Calculated properties

Crystal, Method, Remark, 0 K thermochemical threshold energy [eV]
gas-phase DEA pathway of BCl₂(O₂CH) with BCl₂⁻ as the ionic fragment and O₂CH as the neutral fragment, ωB97M-V//ωB97X-D3(BJ), not checked against measurements, 4.28
the gas-phase dissociative electron attachment e⁻ + TiCl2(OH) → TiCl(OH)⁻ + Cl, CCSD(T)//ωB97X-D3(BJ), not checked against measurements, 3.87